Computed values

Pb2Te3 (C2/c, #15) | r²SCAN+rVV10 | energy of formation -0.31 eV per atom
Fe3O3(AsO4) (R3m, #160) | r2SCAN | energy of formation -1.54 eV per atom